First-principles data

| formula | symmetry | system | theory | remark | result |
|---|---|---|---|---|---|
| HfZr2SnO8 | Amm2 | +0.5% biaxial strain in the (010) plane | PBE | - | strain-induced change in total energy 0.272 meV/atom; avg. in-plane stress (+ = tension) 1.020 GPa |
| LaYPt4Ga4 | P4mm | -2% biaxial strain in the (001) plane | r2SCAN | - | strain-induced change in total energy 4.816 meV/atom; avg. in-plane stress (+ = tension) -2.415 GPa |
| VTiSi2 | Cmmm | +3% uniaxial strain along [001] | MACE-MPA-0 (machine-learned potential) | - | strain-induced change in total energy 5.058 meV/atom; σ_uniaxial (tensile > 0) 3.679 GPa |
| La2ScAlO6 | I4/m | +0.8% biaxial strain in the (001) plane | MACE-MPA-0 (machine-learned potential) | - | strain-induced change in total energy 1.422 meV/atom; avg. in-plane stress (+ = tension) 2.291 GPa |
| SnSi5 | P3m1 | +2.4% shear strain between [0001] and [11-20] | PET-MAD-S 1.6 (machine-learned potential) | - | strain-induced change in total energy 1.481 meV/atom; shear stress 0.912 GPa |
| ZrTi3O8 | P-4m2 | +1.5% uniaxial strain along [110], other dimensions held | GFN1-xTB (tight binding) | - | strain-induced change in total energy 1.743 meV/atom; σ_uniaxial (tensile > 0) 3.353 GPa |
| Ba4CaZr5O15 | Cmmm | +2% uniaxial strain along [001], other dimensions held | PBE | - | strain-induced change in total energy 5.088 meV/atom; σ_uniaxial (tensile > 0) 5.280 GPa |
| Hf2ZrTiO8 | Cmm2 | -3% uniaxial strain along [100] | PBE | doubtful | strain-induced change in total energy 13.38 meV/atom |
| In2GaP2As | P3m1 | +3% biaxial strain in the (10-10) plane, other dimensions held | PBEsol | - | strain-induced change in total energy 19.86 meV/atom; avg. in-plane stress (+ = tension) 4.137 GPa |
| Ba3Al2Si2 | Immm | +3% biaxial strain in the (010) plane | PET-OMAD-S (machine-learned potential) | - | strain-induced change in total energy 11.57 meV/atom; avg. in-plane stress (+ = tension) 1.920 GPa |
| Mg3ZnO4 | C2/m | +6.75% shear strain between [100] and [010] | PBEsol | - | strain-induced change in total energy 12.26 meV/atom; shear stress 6.211 GPa |
| Sn2CSi5 | Cmm2 | -3% uniaxial strain along [100], other dimensions held | PBEsol | doubtful | strain-induced change in total energy 8.287 meV/atom |